Computed values

Compound	Space group	Method	Hyperbolic spectral bandwidth Δ(ħω) [eV]	Average interband ε₂ between 800 and 2500 nm
Zr3Ru2Ag	P4/mmm	r²SCAN	0.00	37
CaAuInGa	C2/m	r²SCAN	0.00	33
ScAg6Si2	P4/mmm	r²SCAN	0.00	39
Th2Al	I4/mcm	r²SCAN	0.00	77
SrAuZn	Pnma	r²SCAN	0.00	28
Ba2In3Ga4Sn	P-4m2	r²SCAN	0.00	31
Sr2Cu6Al3	R-3c	r²SCAN	0.00	47
Y2NiRh3Ga4	P-4m2	r²SCAN	0.00	43